First-principles data

- Sr2ScWO6 in R-3: hybrid DFT (HSE06) sizes of the largest moments within atomic spheres (W) 0.41 μB
- triclinic ZrBr₂ in #2: hybrid DFT (HSE06) sizes of the largest moments within atomic spheres (Zr) 0.24 μB
- NaHg2F6 in C2/m: hybrid DFT (HSE06) sizes of the largest moments within atomic spheres (Hg) 0.18 μB, sizes of the largest moments within atomic spheres (F) 0.16 μB
- cubic BaInO₃ in #221: hybrid DFT (HSE06) sizes of the largest moments within atomic spheres (O) 0.36 μB
- monoclinic Ni₃Co₃Te₂O₁₆ in #8: hybrid DFT (HSE06) sizes of the largest moments within atomic spheres (Ni) 0.82 μB, sizes of the largest moments within atomic spheres (O) 0.18 μB, sizes of the largest moments within atomic spheres (Co) 0.12 μB
- orthorhombic La₆PN₄ in #63: hybrid DFT (HSE06) sizes of the largest moments within atomic spheres (La) 0.11 μB
- CuBe2Cl6 in C2/c: hybrid DFT (HSE06) sizes of the largest moments within atomic spheres (Cu) 0.64 μB
- tetragonal Rb₃Mn₂F₇ in #139: hybrid DFT (HSE06) sizes of the largest moments within atomic spheres (Mn) 4.25 μB
- rhombohedral MnTi₂GeO₆ in #146: hybrid DFT (HSE06) sizes of the largest moments within atomic spheres (Mn) 4.21 μB
- monoclinic Cs₂PO₄ in #11: hybrid DFT (HSE06) sizes of the largest moments within atomic spheres (O) 0.37 μB
- rhombohedral Li₂ZnCoF₆ in #146: hybrid DFT (HSE06) sizes of the largest moments within atomic spheres (Co) 2.64 μB
- monoclinic BaFeNpO₅ in #15: hybrid DFT (HSE06) sizes of the largest moments within atomic spheres (Fe) 3.32 μB, sizes of the largest moments within atomic spheres (Np) 1.11 μB